Calculations on a neutral Zr vacancy (VZr) (next to 3 Hf, 12 Zn and 1 Zr) in HfZr₃Zn₈ [P3m1] (36-atom host supercell) with MS0 yield a N(E) within ~0.4 eV of E_F of 0.836 states/eV per atom.
With AM05, we obtain for a neutral C interstitial in Au2Cu2Sn3Bi [P3m1] (32-atom cell) a N(E) within ~0.4 eV of E_F of 0.388 states/eV per atom.
Calculations on Y₄AsP₂ [P2₁/m] with DFT (PBEsol) yield a N(E) within ~0.4 eV of E_F of 0.582 states/eV per atom.
With DFT-LDA, we obtain for an In substitutional on Sn (InSn) in Ti₅Ga₂Sn [Fmmm] (substitution level 1/4) a N(E) within ~0.4 eV of E_F of 1.297 states/eV per atom.